First-principles data

[ωB97M-V with measured sublimation enthalpies] reaction Mo(PF3)6(g) + 9 H2(g) + 6 NH3(g) → Mo(s) + 3 N2(g) + 6 PH3(g) + 18 HF(g) (remark: this method missed its lab check): enthalpy of reaction at 298 K = 14.77 eV
[ωB97M(2) with measured sublimation enthalpies and rev-vdW-DF2's formation energy of the solid] reaction RhCp(CO)2(g) + 2 AlH3(N(CH3)3)(g) → RhAl(s) + AlCp(g) + 2 N(CH3)3(g) + 2 CO(g) + 3 H2(g) (remark: the same calculation in ωB97M-V missed its lab check): enthalpy of reaction at 298 K = -0.19 eV
[ωB97M-V with measured sublimation enthalpies] reaction Ir(EtCp)(CO)2(g) + 1/4 O2(g) → Ir(s) + cyclo[C(CHCH3)CHCHCHCH](g) + 2 CO(g) + 1/2 H2O(g) (remark: this method missed its lab check): enthalpy of reaction at 298 K = 0.67 eV
[CCSD(T) with measured sublimation enthalpies and rev-vdW-DF2's formation energy of the solid] reaction 3 Mo(N(CH3)2)4(g) + SiCl4(g) → Mo3Si(s) + 12 CH3NCH2(g) + 4 H2(g) + 4 HCl(g): enthalpy of reaction at 298 K = 7.51 eV